Calculated properties

Formula	Case	Functional	Remark	Atoms-in-molecules (AIM) charge on that oxygen atom [e]
interstitial O in amorphous InGaZnO4 (cooled at 3 K/ps)	charge -1, with O bonded to In at 2.17 Å, Zn at 2.20 Å, In at 2.28 Å	r2SCAN meta-GGA	a learned potential made the glass	-0.92